W<sub>2</sub>NiB<sub>2</sub> (010) (Immm, no. 71), 4.5 Å thin film / hybrid DFT (HSE06) (remark: doubtful) / electron affinity: 4.73 eV
SrO<sub>2</sub> (strontium dioxide) (Immm, no. 71), (100) slab, 18.9 Å thin film / hybrid DFT (HSE06) / electron affinity: 0.81 eV
Hg3S2Se (Cc), (010) surface, 12.7 Å film / HISS / electron affinity: 4.83 eV
InSb<sub>2</sub>S<sub>4</sub>F, germanium substitutional on antimony (5-fold site) in a sheet, 1 in every 8 substituted / DFT-PBEsol (remark: doubtful) / electron affinity: 5.19 eV
Ba<sub>2</sub>CoB<sub>2</sub>O<sub>6</sub> (100) (C2/m, no. 12), 12.5 Å thin film / DFT (r2SCAN) (remark: not the ground state) / electron affinity: 1.76 eV
CsAlSe2 (C2/c), (001) surface, 5.5 Å film / DFT (r2SCAN) / electron affinity: 1.87 eV
Bi<sub>3</sub>PS<sub>3</sub> (010) (P2<sub>1</sub>/m, no. 11), 8.1 Å thin film / N12-SX / electron affinity: 3.94 eV
AlCl3 (R-3), sheet, 2 layers / r2SCAN+rVV10 / electron affinity: 2.08 eV
Rb<sub>3</sub>AuSn<sub>4</sub> (100) (Pmmn, no. 59), 17.7 Å thin film / HISS / electron affinity: 2.80 eV
Cu2HfS2Se (C2/m), (001) surface, 13.3 Å film / DFT (r2SCAN) / electron affinity: 3.82 eV
BiSb<sub>2</sub>GaSe<sub>6</sub> (Cm, no. 8), atomically thin sheet, 1L / rVV10 (remark: doubtful) / electron affinity: 5.10 eV
Hg<sub>2</sub>Zn<sub>3</sub>Se<sub>5</sub> (100) (Imm2, no. 44), 4.1 Å thin film / HISS / electron affinity: 3.50 eV